Task: estimate the HSE06 on r2SCAN geometries result for an O atom (bonded to 1 Ga and 2 Zn; 2.93 Å from the defect) at interstitial H (charge -1; as a hydroxyl; nearest metals Zn at 2.5 Å, Zn at 2.5 Å, Zn at 3.2 Å, Ga at 3.6 Å and In at 3.6 Å) in low-density a-InGaZnO$_4$ model with ρ = 4.75 g·cm⁻³ (remark: such values missed their lab check; a learned potential made the glass; metals trap two of the electrons, and in HSE06 such forms are almost never as stable as charge +1).
Answer: C_Q (e²qQ/h) of ¹⁷O 5.76 MHz

Q: What does ωB97M(2)//PBE0-D3(BJ) give for the gas-phase reaction ZrCp2(NMe2)2 → ZrCp2(NMe2) + NMe2 (remark: not checked against measurements)?
A: The bond dissociation energy at 298 K (as an enthalpy) is 293.1 kJ mol⁻¹.

Task: estimate the PBEsol ΔSCF on HSE06 geometries result for an O atom (bonded to 1 H at 0.96 Å and 1 Si at 1.60 Å with an angle of 121°; 7.5 Å into the amorphous SiO2 from the interface) in a stack of model 4 of the SiO$_2$/Si(001) interface (remark: atoms' shifts narrowly missed their lab check; one small model of the interface).
Answer: O 1s XPS peak shift towards higher binding energy from the average position inside the amorphous SiO$_2$ -0.01 eV, initial-state ΔBE(O 1s) vs. mean line in the a-SiO$_2$ interior -0.43 eV and screening contribution to the O 1s binding energy shift relative to the average in the amorphous SiO$_2$ interior 0.42 eV

Task: estimate the HSE06 result for an intact O$_2$ molecule in the interstitial space of amorphous In–Ga–Zn oxide (In/Ga/Zn = 3/1/1) (remark: a learned potential made the glass; not checked against measurements, and a related check on crystals missed).
Answer: standard deviation over sites beside voids of the effective correlation energy U 0.33 eV

Task: estimate the r2SCAN-D4//ωB97X-D3(BJ) result for the gas-phase DEA reaction IrO$_2$H$_2$ + e⁻ → Ir(O)H$_2$⁻ + O (remark: not checked against measurements).
Answer: thermochemical onset at 0 K 3.18 eV

Q: What does PBEsol on r2SCAN geometries give for the γ-line for a rigid shift of 1/6[11$\bar{2}$] on the (111) plane of gallium antimonide (GaSb) (space group No. 216) (glide-set plane, 2% in-plane biaxial tension) (remark: not checked against measurements)?
A: The unstable stacking fault energy γ$_{usf}$ with relaxation only normal to the slip plane is 977 mJ/m² and the generalized stacking fault energy (GSFE) at the end of the slip path, relaxed only normal to the fault plane is 57.4 mJ/m².

Q: What does RPBE//rev-vdW-DF2 give for N adlayer on the Mo(111) surface (A = 1.2 nm²)?
A: The integral formation energy per adsorbate at 0.8 nm⁻², referred to gaseous N$_2$ is -1.07 eV and the integral formation energy per adsorbate at 5.8 nm⁻², referred to gaseous N$_2$ is -1.10 eV.

Task: estimate the r2SCAN+rVV10 result for Al2Me6 adsorbed on hydroxylated α-Al2O3(0001), with 15.3 bridging OH per nm² (associative (non-dissociative) adsorption at 0.73 nm⁻²) (remark: partly dissociated, with a bond stretched by over 18%).
Answer: energy cost of deforming the surface to its adsorbed geometry 0.53 eV, molecular deformation energy on adsorption 1.70 eV, interaction energy (E$_{int}$) of the distorted fragments, adsorbate and surface -3.59 eV and nonlocal dispersion contribution to the adsorption energy -0.57 eV

Q: What does DD-RSH-CAM give for the point defect $\mathrm{W_{Ti}}$ in lead zirconium titanium oxide (Pb$_2$ZrTiO$_6$) (space group No. 160) (remark: this charge state isn't settled)?
A: The W–O nearest-neighbour bond length for charge +2 is 1.83 Å, the W displacement from the ideal lattice site, charge state +2 is 0.07 Å, the W–O nearest-neighbour bond length for charge -4 is 1.96 Å and the W displacement from the ideal lattice site, charge state -4 is 0.11 Å.

Task: estimate the ωB97X-D3(BJ) result for gaseous TaOF3⁻ (doublet, anion of: trifluorooxotantalum).
Answer: min. Hirshfeld spin on one F atom 0.03 and maximum Hirshfeld N$_α$ − N$_β$ on one F atom 0.04

Q: What does r2SCAN give for a Si DB (Si_3 back-bonded) near SiO$_2$/Si$_{0.75}$Ge$_{0.25}$(001), with Si$_{0.75}$Ge$_{0.25}$ strained to Si (0.8 Å into the Si0.75Ge0.25 from interface 2, total charge 0, reaction: Si-H + H2O → Si-OH + H2) (remark: one path at one site in one model; only H's modes are counted; not checked against measurements)?
A: The ΔZPE of the forward barrier for H is -0.145 eV, the zero-point energy correction to the forward activation energy, with deuterium is -0.103 eV, the change in reverse barrier height due to zero-point energy, H case is -0.033 eV, the ZPVE correction to the reverse reaction barrier with D is -0.024 eV, the zero-point energy of the products minus that of the reactants, with hydrogen is -0.112 eV and the difference in zero-point energy between products and reactants, with deuterium is -0.079 eV.

Q: What does r2SCAN+rVV10//rev-vdW-DF2 give for the reaction CCHCHCHCO* → CHCHCHC* + CO* on Rh(111) (remark: not checked against measurements; the slab's lower magnetic state isn't used)?
A: The ΔE$_{rxn}$ (species adsorbed separately) is -0.68 eV.

Q: What does r2SCAN+rVV10 give for a C atom (bonded to 3 H and C; one of 3 alike) of intact adsorbed tBuNH2 on bare NiAl (110) substrate (areal coverage of 1.08 per square nanometer)?
A: The bond length d(C-H) is 1.09 Å, the bond distance R(C–C) is 1.52 Å and the vertical offset Δz from the highest non-H atom of the pre-adsorption surface is 3.4 Å.

Q: What does HSE06 give for interstitial F in zinc-blende SiGe (space group F-43m) (an ordered alloy, charge 0, spin 1/2, about Cs symmetry, nucleus: Si with 4 Ge at 2.38 to 2.40 Å, 5.51 Å from the atom with the most spin, mean of 2 alike) (remark: this charge is never the stable one)?
A: The atomic spin population (Voronoi partitioning) is 0.023 electrons, the net s-electron spin within the atom's projector augmented-wave sphere is 0.004 electrons and the spin-up minus spin-down p occupation in the atom's PAW sphere is 0.008 electrons.

Task: estimate the transition-state theory on PBEsol result for a single Ru adatom on two layers of pseudomorphic Ni on Cu(100) (remark: not checked against measurements; the added element's arrangement is assumed; the prefactor is assumed, and may be tenfold off).
Answer: adatom-surface atom exchange rate per path at 25 °C 9.9 s⁻¹, adatom-surface atom exchange rate per path at 100 °C 2000 s⁻¹, adatom-surface atom exchange rate per path at 250 °C 850000 s⁻¹ and adatom-surface atom exchange rate per path at 400 °C 2.5e+07 s⁻¹

Task: estimate the PBE0-D3(BJ) on r2SCAN+rVV10 geometries result for one HCl molecule in amorphous silicon oxycarbide with 9% C and no H (modelled as Si42C10O64) (remark: not checked against measurements; the glass is a bond-switching model; for the intact gas, which may also react with the glass).
Answer: E(host + gas) − E(host) − E(free gas) at the most stable site (median of 5 cells) -0.48 eV